First-principles data

AgCu2AsS4 (space group I-42m)
functional: r²SCAN
root-mean-square displacement of Ag along one axis at 0 K: 0.053 Å
root-mean-square displacement of Cu along one axis at 0 K: 0.055 Å
root-mean-square displacement of As along one axis at 0 K: 0.040 Å
root-mean-square displacement of S along one axis at 0 K: 0.053 Å

BaSr2Te3 (space group P-3m1)
functional: r2SCAN+rVV10
root-mean-square displacement of Ba along one axis at 0 K: 0.041 Å
root-mean-square displacement of Sr along one axis at 0 K: 0.046 Å
root-mean-square displacement of Te along one axis at 0 K: 0.041 Å

MgZnO2 (space group R-3m)
functional: r²SCAN
root-mean-square displacement of Mg along one axis at 0 K: 0.048 Å
root-mean-square displacement of Zn along one axis at 0 K: 0.040 Å
root-mean-square displacement of O along one axis at 0 K: 0.053 Å

RuP2O7 (space group P-1)
functional: r²SCAN
root-mean-square displacement of Ru along one axis at 0 K: 0.031 Å
root-mean-square displacement of P along one axis at 0 K: 0.039 Å
root-mean-square displacement of O along one axis at 0 K: 0.057 Å